Computed values

rev-vdW-DF2 predicts that Bi4Te5S (Cm) has an atomic volume of 33.5 Å³/atom. r²SCAN with the RPA's correction gives the neutral Vac(N) defect in orthorhombic ZnSnN2 (Pna2_1, #33) a N vacancy formation energy with RPA correction of 1.01 eV.